First-principles data

- MgIrSi (Pnma): PBEsol total magnetic moment per atom 0.00 μ_B/atom